{"formula": "CsKAgF6", "sg": "Cm", "xc": "r2SCAN", "energy required to liberate one F2 molecule [eV per molecule]": 1.09, "mass of F2 liberated in step 1 per unit mass of starting material [%]": 4.8}
{"formula": "BaMgHgAs2", "sg": "I-4m2", "xc": "r2SCAN+rVV10, from the elastic constants", "longitudinal sound velocity vl (polycrystalline average) [km s⁻¹]": 3.45, "polycrystalline shear wave velocity vs [km s⁻¹]": 1.83, "elastic Debye temperature [K]": 201}